DFT results

crystal & symmetry & functional & result \\
\hline
tetragonal Sc10Tl4O3 & I4/mmm, no. 139 & r2SCAN & density 6.88 g/cm³; energy above competing phases 6 meV/atom; cohesive energy 4.75 eV/atom; states at Fermi level 0.64 per eV per atom \\
tetragonal Tl2MnCl4 & I4/mmm, no. 139 & r2SCAN+rVV10 & density 5.24 g/cm³; energy above competing phases 16 meV/atom; cohesive energy 3.34 eV/atom \\
hexagonal CaRu6P4 & P-6m2, no. 187 & r2SCAN & density 8.36 g/cm³; energy above competing phases 22 meV/atom; cohesive energy 5.57 eV/atom; states at Fermi level 0.40 per eV per atom \\
orthorhombic IOF3 & P2_12_12_1, no. 19 & r2SCAN+D4 & density 4.34 g/cm³; energy above competing phases 5 meV/atom \\